DFT (PBEsol) gives Co8Ir3Fe3 (No. 65) (-3% strain applied along the [010] axis) a volume per atom of 11.3 Å³ per atom.
r2SCAN meta-GGA predicts that AlGa2As3 (No. 36) has a volume per atom of 22.8 Å³ per atom.
OFR2 gives ordered In0.8Ga0.2N (No. 119) a volume per atom of 14.7 Å³ per atom.
DFT (PBEsol) predicts that In4BNP4 (R3m) (-3.6% uniaxial strain along [0001]) has a volume per atom of 20.1 Å³ per atom.
DFT (PBEsol) predicts that Al6RhAgW4 (No. 164) has a volume per atom of 14.4 Å³ per atom.
r2SCAN meta-GGA gives Ho2CN2O2 (No. 164) a volume per atom of 13.8 Å³ per atom.
mBEEF gives PbSiAs2 (No. 122) a volume per atom of 25.4 Å³ per atom.
r2SCAN meta-GGA predicts that Hg2SiGe2 (No. 8) has a volume per atom of 24.6 Å³ per atom.
DFT (PBEsol) predicts that Al12NiCo3Ta8 (No. 166) (external pressure of 10 GPa) has a volume per atom of 13.7 Å³ per atom.
DFT (PBEsol) gives MgGaInO4 (No. 160) a volume per atom of 11.7 Å³ per atom.
PET-OMAD-S (machine-learned potential) predicts that TaZr5Si4 (No. 83) (+2.4% isotropic strain within the (001) plane) has a volume per atom of 18.1 Å³ per atom.
HSE06 hybrid DFT predicts that AuYOS (No. 67) has a volume per atom of 17.6 Å³ per atom.
SevenNet-0 (machine-learned potential) predicts that InHf2O (No. 194) (remark: doubtful: it relaxed to a cell whose proportions differ from the given one's by over 8%) has a volume per atom of 16.5 Å³ per atom.
DFT (PBEsol) predicts that PdUSb2 (No. 129) (+3% isotropic strain within the (001) plane) has a volume per atom of 22.5 Å³ per atom.
SevenNet-l3i5 (machine-learned potential) predicts that MnNb2Zr (No. 123) (+3% strain applied along the [110] axis) has a volume per atom of 18.0 Å³ per atom.
DFT (PBEsol) gives ordered Ta0.25Nb0.75Ni2 (No. 156) a volume per atom of 12.5 Å³ per atom.
PET-OMAD-S (machine-learned potential) gives Ir4Rh4Zn4Al3Ge (P-42m) a volume per atom of 13.3 Å³ per atom.
SevenNet-0 (machine-learned potential) gives CdAg7 (No. 225) a volume per atom of 18.4 Å³ per atom.
DFT (PBEsol) predicts that SnLi2GeTe4 (No. 8) has a volume per atom of 29.0 Å³ per atom.
HSE06 hybrid DFT gives CrGaF6 (P-3) a volume per atom of 12.3 Å³ per atom.
DFT (PBEsol) predicts that HgCdTl4S4 (No. 10) has a volume per atom of 26.6 Å³ per atom.
r2SCAN meta-GGA gives IrKS2 (No. 164) a volume per atom of 20.3 Å³ per atom.
rigid-ion Morse (force field) gives Al4CaBaO8 (No. 6) (-2.25% isotropic strain within the (100) plane) a volume per atom of 10.8 Å³ per atom.
r²SCAN+D3(BJ) gives Sb5Te2 (No. 139) a volume per atom of 31.0 Å³ per atom.
r2SCAN meta-GGA gives CaSc2Pt3 (P4/mmm) a volume per atom of 18.9 Å³ per atom.
r2SCAN meta-GGA gives γ′-AlPt3 (-2% isotropic strain within the (111) plane) a volume per atom of 14.4 Å³ per atom.
SevenNet-l3i5 (machine-learned potential) gives WMoTa2Si2C6 (No. 8) (-1.2% isotropic strain within the (001) plane) a volume per atom of 12.7 Å³ per atom.
r2SCAN meta-GGA predicts that MnCu2AgSe4 (No. 1) has a volume per atom of 22.3 Å³ per atom.
DFT (PBEsol) predicts that Ti3MoAl2 (P4/mmm) has a volume per atom of 15.7 Å³ per atom.
PET-OMAD-S (machine-learned potential) gives InLa2O2 (No. 139) a volume per atom of 23.2 Å³ per atom.
MACE-MPA-0 (machine-learned potential) gives cubic perovskite TlNiF3 (Pm-3m) (-1% biaxial strain in the (110) plane) a volume per atom of 14.1 Å³ per atom.
SevenNet-l3i5 (machine-learned potential) predicts that InCoMn2 (No. 216) has a volume per atom of 14.8 Å³ per atom.